We ran r²SCAN+rVV10 on Br6Cu2Pt (R-3) and found that its ΔE_f is -0.37 eV/atom.
We ran DFT (PBEsol) on GaMg3Sr (P4/nmm) and found that its ΔE_f is -0.20 eV/atom.
We ran r2SCAN meta-GGA on Tl2BaSnSe4 (I-42m) and found that its ΔE_f is -0.97 eV/atom.
We ran r²SCAN+rVV10 on HgS4SnTl2 (I-42m) and found that its ΔE_f is -0.43 eV/atom.
When NaCuZrSe3 (Pnma) is calculated with r2SCAN meta-GGA, the ΔE_f is -1.25 eV/atom.
We ran r2SCAN meta-GGA on AlGe2Ho2 (Immm) and found that its ΔE_f is -0.81 eV/atom.
We ran r²SCAN+rVV10 on beta-bismuth monoiodide (C2/m) and found that its ΔE_f is -0.33 eV/atom. In the lab, BiI (C2/m) shows a formation enthalpy of -13.33 kcal/mol (298 K).
When B1 rubidium fluoride is calculated with r2SCAN meta-GGA, the ΔE_f is -2.87 eV/atom. Experimentally, it has a formation enthalpy of -557.7 kJ/mol (298 K).
We ran r2SCAN meta-GGA on F3HgRb (P21/m) and found that its ΔE_f is -2.09 eV/atom.
When BBeNb (I41md) is calculated with r2SCAN meta-GGA, the ΔE_f is -0.72 eV/atom.
We ran r2SCAN meta-GGA on Ca2HgTe (Cmcm) and found that its ΔE_f is -1.18 eV/atom.
When F6Hg3Sn (P-1) is calculated with r²SCAN+rVV10, the ΔE_f is -1.94 eV/atom.
When NaSbSe2 (C2/c) is calculated with r2SCAN meta-GGA, the ΔE_f is -0.76 eV/atom.
When Sn2(BF4)Cl3 (P31m) is calculated with vdW-DF2, the ΔE_f is -2.13 eV/atom.
We ran r2SCAN meta-GGA on CCr2N3Ti2 (I4/mmm) and found that its ΔE_f is -1.16 eV/atom.
When Cl6Hg2Sn (C2/m) is calculated with r2SCAN meta-GGA, the ΔE_f is -0.91 eV/atom.
When Cs2SiTe3 (C2/m) is calculated with r²SCAN+rVV10, the ΔE_f is -0.84 eV/atom.
When La3Th (Pm-3m) is calculated with r2SCAN meta-GGA, the ΔE_f is 0.06 eV/atom.
We ran r2SCAN meta-GGA on ThCuGeP (P4/nmm) and found that its ΔE_f is -0.82 eV/atom.
When AsNa2SbSe4 (P-1) is calculated with r²SCAN+rVV10, the ΔE_f is -0.68 eV/atom.
When Rb2CuRhBr6 (R-3) is calculated with r²SCAN+rVV10, the ΔE_f is -1.08 eV/atom.
We ran r2SCAN meta-GGA on B2NTi2 (R-3m) and found that its ΔE_f is -1.37 eV/atom.
We ran r2SCAN meta-GGA on Al4Li2MoOs (P4/mmm) and found that its ΔE_f is -0.23 eV/atom.
We ran r²SCAN+rVV10 on CsRb4SbTe (P4/mmm) and found that its ΔE_f is -0.82 eV/atom.
When Cs2I5Br (R3m) is calculated with r²SCAN+rVV10, the ΔE_f is -0.98 eV/atom.
We ran r²SCAN+rVV10 on RbSnF3 (R3m) and found that its ΔE_f is -2.65 eV/atom.
We ran DFT-LDA on Cs2O3Sn2 (Pmmn) and found that its ΔE_f is -1.65 eV/atom.
We ran HSE06 hybrid DFT on scheelite-type hafnium germanate and found that its ΔE_f is -2.68 eV/atom.
When BeRh (P213) is calculated with r2SCAN meta-GGA, the ΔE_f is -0.41 eV/atom.
When CaN8 (Im-3m) is calculated with r2SCAN meta-GGA, the ΔE_f is -0.19 eV/atom.
When Ba4Pd3Si5 (R3) is calculated with DFT (PBEsol), the ΔE_f is -0.68 eV/atom.
When Ag3BiO3 (I41) is calculated with r2SCAN meta-GGA, the ΔE_f is -0.56 eV/atom.